Computed values

[ωB97M-V/SMD//B3LYP-D4] the aqueous cleavage of the P-O bond of PO(OH)2-OSi(OH)3 (a cluster model of phosphosilicate glass) by water, 3 further explicit waters, in pure water, associative path (remark: this method missed its lab check): Gibbs energy change ΔG for forming the prereaction complex from the separated reactants at 25 °C = -23.6 kJ mol⁻¹, relative Gibbs energy of TS1 (P-O bond forming and H transfer, 25 °C, separated reactants taken as zero) = 114.3 kJ mol⁻¹, Gibbs free energy at 25 °C of adduct intermediate Int1 referenced to the infinitely separated reactants = 109.2 kJ mol⁻¹, relative Gibbs energy of the adduct INT2 (25 °C, separated reactants as zero) = 74.9 kJ mol⁻¹, ΔG(isolated reactants → TS3) at 25 °C with P-O bond breaking and H transfer in TS3 = 105.5 kJ mol⁻¹, Gibbs free energy of the product complex relative to the separated reactants at 25 °C = 0.5 kJ mol⁻¹
[PBE0-D3(BJ)/SMD//B3LYP-D4] aqueous cleavage of the Y-O bond of Y(OH)2(H2O)-OSi(OH)3 (a cluster model of a silicate of Y) by acid hydrolysis with H3O⁺, 3 further explicit waters, etchant at 1 mol/L, hydrolysis (remark: this method missed its lab check; includes the metal's uptake of water; the metal may hold too few waters; forms with a further bridge, which can be much lower, were left out): Gibbs energy change ΔG for forming the prereaction complex from the separated reactants at 25 °C = -78.7 kJ mol⁻¹, activation free energy ΔG‡ for breaking the Y-O bond at 25 °C (referenced to infinitely separated reactants) = -44.3 kJ mol⁻¹, Gibbs free energy of the product complex relative to the separated reactants at 25 °C = -58.9 kJ mol⁻¹
[r2SCAN-D4/SMD//B3LYP-D4] aqueous-phase attack of the HF2⁻ ion that cleaves the Si–N bond of Si(NH2)(OH)2-NHSiH3 (a cluster representing silicon nitride), 3 further explicit waters, etchant at 1 mol/L, associative path (remark: this method missed its lab check): Gibbs energy change ΔG for forming the prereaction complex from the separated reactants at 25 °C = -5.9 kJ mol⁻¹, ΔG_TS1 relative to the sum of the isolated reactants (Si–F bond making, T = 25 °C) = 20.0 kJ mol⁻¹, Gibbs free energy at 25 °C of adduct intermediate Int1 referenced to the infinitely separated reactants = -39.0 kJ mol⁻¹, relative Gibbs energy of the adduct INT2 (25 °C, separated reactants as zero) = 9.4 kJ mol⁻¹, G(INT3, adduct) − G(separated reactants) at 25 °C = -3.6 kJ mol⁻¹, G_rel of the 4th TS (Si–N bond-breaking step, 25 °C, separated reactants as reference) = 3.8 kJ mol⁻¹
[LC-ωPBE-D3(BJ)/SMD//B3LYP-D4] the aqueous oxidation of the Si-H bond of Si(SiH3)2(OH)-H (a cluster model of silicon) by peracetic acid, 3 further explicit waters, etchant at 1 mol/L, multistep oxidation (remark: this method missed its lab check): Gibbs energy change ΔG for forming the prereaction complex from the separated reactants at 25 °C = 15.3 kJ mol⁻¹, ΔG_TS1 relative to the sum of the isolated reactants (Si–O bond making, T = 25 °C) = 86.1 kJ mol⁻¹, Gibbs free energy at 25 °C of adduct intermediate Int1 referenced to the infinitely separated reactants = 70.2 kJ mol⁻¹, ΔG(TS2, 2 H transfers) vs. separated reactants at 25 °C = 68.6 kJ mol⁻¹, relative Gibbs energy of the adduct INT2 (25 °C, separated reactants as zero) = 35.4 kJ mol⁻¹, Gibbs energy of the third transition state relative to the separated reactants (H-O forms, Si-H breaks, O-O breaks and 3 H transfers, 25 °C) = 113.4 kJ/mol
[ωB97M-V/C-PCM//B3LYP-D4] cleavage of the Si–O bond in the borosilicate glass model cluster Si(OH)3-OB(OH)2 by aqueous HF, 3 further explicit waters, etchant at 1 mol/L, associative path (remark: this method missed its lab check): Gibbs energy change ΔG for forming the prereaction complex from the separated reactants at 25 °C = 12.7 kJ mol⁻¹, ΔG_TS1 relative to the sum of the isolated reactants (Si–F bond making, T = 25 °C) = 66.5 kJ mol⁻¹, Gibbs free energy at 25 °C of adduct intermediate Int1 referenced to the infinitely separated reactants = 27.3 kJ mol⁻¹, relative Gibbs energy of the adduct INT2 (25 °C, separated reactants as zero) = 29.8 kJ mol⁻¹, Gibbs free energy of the product complex relative to the separated reactants at 25 °C = -0.2 kJ mol⁻¹
[r2SCAN-D4/SMD//B3LYP-D4] Si-N bond breaking by acid hydrolysis (H3O⁺ in water, Si3N4 cluster model Si(OH)2F-NHSiH3), 3 further explicit waters, etchant at 1 mol/L, associative path (remark: this method missed its lab check): Gibbs energy change ΔG for forming the prereaction complex from the separated reactants at 25 °C = 30.2 kJ mol⁻¹, ΔG_TS1 relative to the sum of the isolated reactants (Si–O bond making, T = 25 °C) = 46.4 kJ mol⁻¹, Gibbs free energy at 25 °C of adduct intermediate Int1 referenced to the infinitely separated reactants = 18.6 kJ mol⁻¹, Gibbs free energy of the second transition state (H transfer) relative to the separated reactants at 25 °C = 13.4 kJ mol⁻¹, relative Gibbs energy of the adduct INT2 (25 °C, separated reactants as zero) = 9.4 kJ mol⁻¹, relative Gibbs energy of TS3 (Si-N scission, 25 °C, separated reactants = 0) = 27.4 kJ mol⁻¹
[PBE0-D3(BJ)/SMD//B3LYP-D4] Si–N bond cleavage by F⁻ in the silicon nitride cluster model Si(OH)3-NHSiH3 in aqueous solution, 1 further explicit water, etchant at 1 mol/L, associative path (remark: this method missed its lab check; with so few waters the separated reactants lie too high, so the etchant seems too reactive): Gibbs energy change ΔG for forming the prereaction complex from the separated reactants at 25 °C = -17.8 kJ mol⁻¹, ΔG_TS1 relative to the sum of the isolated reactants (Si–F bond making, T = 25 °C) = 10.3 kJ mol⁻¹, Gibbs free energy at 25 °C of adduct intermediate Int1 referenced to the infinitely separated reactants = -6.6 kJ mol⁻¹, relative Gibbs energy of the adduct INT2 (25 °C, separated reactants as zero) = 34.4 kJ mol⁻¹, Gibbs free energy of the product complex relative to the separated reactants at 25 °C = -27.7 kJ mol⁻¹
[ωB97M-V/C-PCM//B3LYP-D4] Si–H bond-breaking reaction of the model silicon cluster SiH(SiH3)2-H with HF2⁻ in water, 2 further explicit waters, etchant at 1 mol/L, associative path (remark: this method missed its lab check): Gibbs energy change ΔG for forming the prereaction complex from the separated reactants at 25 °C = 35.2 kJ mol⁻¹, ΔG_TS1 relative to the sum of the isolated reactants (Si–F bond making, T = 25 °C) = 71.1 kJ mol⁻¹, ΔGIM relative to the sum of the isolated reactants (adduct intermediate, T = 25 °C) = 60.8 kJ mol⁻¹, ΔG(TS2, Si–H cleavage + H transfer) vs. separated reactants at 25 °C = 78.3 kJ mol⁻¹, Gibbs free energy of the product complex relative to the separated reactants at 25 °C = -46.6 kJ mol⁻¹
[PBE0-D3(BJ)/SMD//B3LYP-D4] the aqueous cleavage of the Si-N bond of SiF-NH at a corner of the cage Si4(NH)6, whose other corners bear H (a cluster model of silicon nitride) by HF with H3O⁺, 3 further explicit waters, etchant at 1 mol/L, its parts already together, associative path (remark: this method missed its lab check): Gibbs energy change ΔG for forming the prereaction complex from the separated reactants at 25 °C = -20.4 kJ mol⁻¹, free energy of activation from the separated reactants to the first transition state at 25 °C (Si–F bond formation with 2 hydrogen transfers) = -4.5 kJ mol⁻¹, ΔGIM relative to the sum of the isolated reactants (adduct intermediate, T = 25 °C) = -81.5 kJ mol⁻¹, Gibbs free energy of the product complex relative to the separated reactants at 25 °C = -156.0 kJ mol⁻¹
[ωB97M-V/SMD//B3LYP-D4] Si–O scission in SiO2 by NH2OH(aq) (attacking atom: O, cluster model: Si(OH)3-OSiH3), 3 further explicit waters, etchant at 1 mol/L, associative path (remark: this method missed its lab check): Gibbs energy change ΔG for forming the prereaction complex from the separated reactants at 25 °C = 13.7 kJ mol⁻¹, ΔG_TS1 relative to the sum of the isolated reactants (Si–O bond making, T = 25 °C) = 46.0 kJ mol⁻¹, Gibbs free energy at 25 °C of adduct intermediate Int1 referenced to the infinitely separated reactants = 34.0 kJ mol⁻¹, relative Gibbs energy of the adduct INT2 (25 °C, separated reactants as zero) = 86.7 kJ mol⁻¹, Gibbs free energy of the product complex relative to the separated reactants at 25 °C = 42.2 kJ mol⁻¹
[ωB97M-V/SMD//B3LYP-D4] the aqueous cleavage of the Si-O bond of SiF3-OSiF3 (a cluster model of SiO2) by acid hydrolysis with H3O⁺, 3 further explicit waters, etchant at 1 mol/L, associative path (remark: this method missed its lab check; probably too high, as the hydronium must stay beside the bond): Gibbs energy change ΔG for forming the prereaction complex from the separated reactants at 25 °C = 36.9 kJ mol⁻¹, Gibbs free energy at 25 °C of adduct intermediate Int1 referenced to the infinitely separated reactants = 42.5 kJ mol⁻¹, Gibbs free energy of the second transition state (H transfer) relative to the separated reactants at 25 °C = 55.8 kJ mol⁻¹, relative Gibbs energy of the adduct INT2 (25 °C, separated reactants as zero) = 46.4 kJ mol⁻¹, ΔG(isolated reactants → TS3) at 25 °C with Si-O bond breaking and H transfer in TS3 = 66.4 kJ mol⁻¹, Gibbs free energy of the product complex relative to the separated reactants at 25 °C = 44.6 kJ mol⁻¹
[PBE0-D3(BJ)/SMD//B3LYP-D4] Si–H hydrolysis step for Si(SiH3)3-H in water, facilitated by NH3 (silicon cluster model), 3 further explicit waters, etchant at 1 mol/L, associative path (remark: this method missed its lab check): Gibbs energy change ΔG for forming the prereaction complex from the separated reactants at 25 °C = 27.4 kJ mol⁻¹, relative Gibbs energy of TS1 (Si-O bond forming and H transfer, 25 °C, separated reactants taken as zero) = 77.8 kJ mol⁻¹, ΔGIM relative to the sum of the isolated reactants (adduct intermediate, T = 25 °C) = 67.1 kJ mol⁻¹, G_TS2 − ΣG(isolated reactants) at 25 °C (cleavage of the Si–H bond accompanied by 2 H transfers) = 95.5 kJ mol⁻¹, Gibbs free energy of the product complex relative to the separated reactants at 25 °C = -17.5 kJ mol⁻¹
[PBE0-D3(BJ)/SMD//B3LYP-D4] aqueous-phase Si–N bond breaking by HCl in silicon nitride modeled by the SiF3-NHSiH3 cluster, 3 further explicit waters, etchant at 1 mol/L, its parts already together, associative path (remark: this method missed its lab check): Gibbs energy change ΔG for forming the prereaction complex from the separated reactants at 25 °C = 21.3 kJ mol⁻¹, ΔG_TS1 relative to the sum of the isolated reactants (Si–O bond making, T = 25 °C) = 41.2 kJ mol⁻¹, Gibbs free energy at 25 °C of adduct intermediate Int1 referenced to the infinitely separated reactants = 33.2 kJ mol⁻¹, ΔG(TS2, 2 H transfers) vs. separated reactants at 25 °C = 34.4 kJ mol⁻¹, relative Gibbs energy of the adduct INT2 (25 °C, separated reactants as zero) = -9.6 kJ mol⁻¹, Gibbs energy of the third transition state relative to the separated reactants (Si-Cl forms and Si-N breaks, 25 °C) = 49.2 kJ/mol
[LC-ωPBE-D3(BJ)/SMD//B3LYP-D4] aqueous cleavage of the B-O bond of [B(OH)3-OSiH3]⁻ (a cluster model of borosilicate glass) by water, 3 further explicit waters, in pure water, dissociative path (remark: this method missed its lab check): Gibbs energy change ΔG for forming the prereaction complex from the separated reactants at 25 °C = 7.1 kJ mol⁻¹, Gibbs energy of the first transition state relative to the separated reactants (B-O breaks, 25 °C) = 44.8 kJ/mol, Gibbs free energy of the intermediate (bond cleaved, nothing in its place) relative to the separated reactants at 25 °C = 11.7 kJ mol⁻¹, G(TS2) − ΣG(isolated reactants) for the B–O bond-forming step at 25 °C = 46.1 kJ mol⁻¹, Gibbs free energy of the product complex relative to the separated reactants at 25 °C = 16.0 kJ mol⁻¹
[LC-ωPBE-D3(BJ)/SMD//B3LYP-D4] cleavage of the Si–N bond by HF in water for the Si(OH)3-NHBH2 cluster model of SiBN, 3 further explicit waters, etchant at 1 mol/L, associative path (remark: this method missed its lab check): Gibbs energy change ΔG for forming the prereaction complex from the separated reactants at 25 °C = 18.5 kJ mol⁻¹, relative Gibbs energy of TS1 (Si-F bond forming and H transfer, 25 °C, separated reactants taken as zero) = 62.1 kJ mol⁻¹, ΔGIM relative to the sum of the isolated reactants (adduct intermediate, T = 25 °C) = 41.6 kJ mol⁻¹, Gibbs energy of the Si–N cleavage/H-transfer transition state TS2 at 25 °C relative to the reactants at infinite separation = 73.1 kJ mol⁻¹, Gibbs free energy of the product complex relative to the separated reactants at 25 °C = -38.9 kJ mol⁻¹
[ωB97M-V/SMD//B3LYP-D4] Ga–O bond-breaking reaction between the Ga silicate model cluster [Ga(OH)3-OSi(OH)3]⁻ and HF2⁻ in aqueous medium, 3 further explicit waters, etchant at 1 mol/L, a path on which the metal first binds the new group (remark: this method missed its lab check; continuum solvation is poor at so high a charge; includes the metal's uptake of water; the metal may hold too few waters; forms with a further bridge, which can be much lower, were left out): Gibbs energy change ΔG for forming the prereaction complex from the separated reactants at 25 °C = -1.1 kJ mol⁻¹, relative Gibbs energy of TS1 (Ga-F bond forming and H transfer, 25 °C, separated reactants taken as zero) = 18.7 kJ mol⁻¹, ΔG(INT1) at 25 °C relative to separated reactants (scissile bond intact, incoming non-water ligand coordinated to the metal) = -9.1 kJ mol⁻¹, G(TS2) − ΣG(isolated reactants) for the Ga–F bond-forming step at 25 °C = 2.1 kJ mol⁻¹, free energy of intermediate 2, with the bond unbroken and a new non-aqua ligand on the metal centre, relative to the isolated reactants at 25 °C = -8.7 kJ mol⁻¹, relative Gibbs energy of TS3 (Ga-O scission, 25 °C, separated reactants = 0) = 33.6 kJ mol⁻¹
[ωB97M-V/C-PCM//B3LYP-D4] aqueous cleavage of the Ge-Cl bond of Ge(OH)3-Cl by H2O2 (keeping its O-O bond), 3 further explicit waters, etchant at 1 mol/L, associative path (remark: this method missed its lab check): Gibbs energy change ΔG for forming the prereaction complex from the separated reactants at 25 °C = 16.0 kJ mol⁻¹, relative Gibbs energy of TS1 (Ge-O bond forming and H transfer, 25 °C, separated reactants taken as zero) = 43.0 kJ mol⁻¹, ΔGIM relative to the sum of the isolated reactants (adduct intermediate, T = 25 °C) = 30.3 kJ mol⁻¹, Gibbs free energy of TS2 (Ge–Cl bond cleavage) relative to the separated reactants at 25 °C = 46.6 kJ mol⁻¹, Gibbs free energy of the product complex relative to the separated reactants at 25 °C = 41.1 kJ mol⁻¹
[ωB97M-V/C-PCM//B3LYP-D4] aqueous reaction Si(OH)3-NHSiH3 + HF + H3O⁺ (Si–N cleavage, silicon nitride cluster model), 3 further explicit waters, etchant at 1 mol/L, its parts already together, associative path (remark: this method missed its lab check): Gibbs energy change ΔG for forming the prereaction complex from the separated reactants at 25 °C = 7.5 kJ mol⁻¹, relative Gibbs energy of TS1 (Si-F bond forming and H transfer, 25 °C, separated reactants taken as zero) = 21.6 kJ mol⁻¹, ΔGIM relative to the sum of the isolated reactants (adduct intermediate, T = 25 °C) = -21.9 kJ mol⁻¹, Gibbs free energy of TS2 (Si–N bond cleavage) relative to the separated reactants at 25 °C = 1.4 kJ mol⁻¹, Gibbs free energy of the product complex relative to the separated reactants at 25 °C = -79.8 kJ mol⁻¹
[LC-ωPBE-D3(BJ)/SMD//B3LYP-D4] the aqueous cleavage of the P-O bond of [PH(O)2-OCH2CH3]⁻ by OH⁻, 3 further explicit waters, etchant at 1 mol/L, associative path (remark: this method missed its lab check; continuum solvation is poor at so high a charge): Gibbs energy change ΔG for forming the prereaction complex from the separated reactants at 25 °C = 32.6 kJ mol⁻¹, ΔGIM relative to the sum of the isolated reactants (adduct intermediate, T = 25 °C) = 125.5 kJ mol⁻¹, Gibbs free energy of the product complex relative to the separated reactants at 25 °C = -17.2 kJ mol⁻¹
[r2SCAN-D4/SMD//B3LYP-D4] aqueous cleavage of the Si-Si bond of Si(OH)3-SiH2BH3⁻ (a cluster model of boron-doped silicon) by HF, 3 further explicit waters, etchant at 1 mol/L, associative path (remark: this method missed its lab check): Gibbs energy change ΔG for forming the prereaction complex from the separated reactants at 25 °C = 11.7 kJ mol⁻¹, ΔG_TS1 relative to the sum of the isolated reactants (Si–F bond making, T = 25 °C) = 84.9 kJ mol⁻¹, ΔGIM relative to the sum of the isolated reactants (adduct intermediate, T = 25 °C) = 56.5 kJ mol⁻¹, Gibbs free energy of TS2 (Si–Si cleavage with 2 H transfers) relative to the separated reactants at 25 °C = 159.3 kJ mol⁻¹, Gibbs free energy of the product complex relative to the separated reactants at 25 °C = -120.1 kJ mol⁻¹
[ωB97M-V/C-PCM//B3LYP-D4] nucleophilic cleavage of the Si–Cl bond in Si(SiH3)3–Cl (a cluster model for Si following a halogen etch) by the F⁻ anion in aqueous media, 4 further explicit waters, etchant at 1 mol/L, associative path (remark: this method missed its lab check): Gibbs energy change ΔG for forming the prereaction complex from the separated reactants at 25 °C = 27.8 kJ mol⁻¹, ΔGIM relative to the sum of the isolated reactants (adduct intermediate, T = 25 °C) = -36.6 kJ mol⁻¹, Gibbs free energy of the product complex relative to the separated reactants at 25 °C = -41.7 kJ mol⁻¹
[LC-ωPBE-D3(BJ)/SMD//B3LYP-D4] Si–H scission in Si native oxide by HF(aq) (cluster model: Si(OSiH3)(SiH3)2-H), 3 further explicit waters, etchant at 1 mol/L, associative path (remark: this method missed its lab check): Gibbs energy change ΔG for forming the prereaction complex from the separated reactants at 25 °C = 31.8 kJ mol⁻¹, free energy of activation from the separated reactants to the first transition state at 25 °C (Si–F bond formation with 2 hydrogen transfers) = 51.3 kJ mol⁻¹, ΔGIM relative to the sum of the isolated reactants (adduct intermediate, T = 25 °C) = 43.1 kJ mol⁻¹, ΔG(TS2, Si–H cleavage + H transfer) vs. separated reactants at 25 °C = 74.8 kJ mol⁻¹, Gibbs free energy of the product complex relative to the separated reactants at 25 °C = -47.9 kJ mol⁻¹
[PBE0-D3(BJ)/SMD//B3LYP-D4] aqueous cleavage of the Ga-O bond of [Ga(OH)3-OSi(OH)3]⁻ (a cluster model of a silicate of Ga) by F⁻, 3 further explicit waters, etchant at 1 mol/L, a path on which the metal first binds the new group (remark: this method missed its lab check; continuum solvation is poor at so high a charge; includes the metal's uptake of water; the metal may hold too few waters; forms with a further bridge, which can be much lower, were left out): Gibbs energy change ΔG for forming the prereaction complex from the separated reactants at 25 °C = 15.1 kJ mol⁻¹, ΔG_TS1 relative to the sum of the isolated reactants (Ga–F bond making, T = 25 °C) = 36.9 kJ mol⁻¹, relative free energy of the pre-cleavage intermediate carrying a new non-aqua ligand on the metal (25 °C, sum of isolated reactants set to zero) = 36.8 kJ mol⁻¹, Gibbs free energy of TS2 (Ga–O bond cleavage) relative to the separated reactants at 25 °C = 59.1 kJ mol⁻¹, Gibbs free energy of the product complex relative to the separated reactants at 25 °C = 42.4 kJ mol⁻¹
[ωB97M-V/SMD//B3LYP-D4] cleavage of the Ge–S bond by HBr in water for the GeH2(OH)-SGeH3 cluster model of GeS2, 3 further explicit waters, etchant at 1 mol/L, its parts already together, direct path with no adduct (remark: this method missed its lab check): Gibbs energy change ΔG for forming the prereaction complex from the separated reactants at 25 °C = 12.4 kJ mol⁻¹, ΔG‡ relative to separated reactants (Ge-Br forming, Ge-S breaking, H transfer, 25 °C) = 73.6 kJ mol⁻¹, Gibbs free energy of the product complex relative to the separated reactants at 25 °C = 34.1 kJ mol⁻¹